Computed values

crystal  symmetry  theory  remark  μ_n (directional avg., T = 300 K) [cm²/Vs]  μ_e,∥c (300 K) [cm²/Vs]  directionally averaged hole mobility at 300 K [cm²/Vs]  hole drift mobility μ_p (⊥ c, T = 300 K) [cm²/Vs]  hole mobility μ_h along [001] at 300 K [cm²/Vs]
boron arsenide  R3̄m  PBEsol on HSE06 bands with spin–orbit coupling  doubtful  1356  2343  2156  2346  1777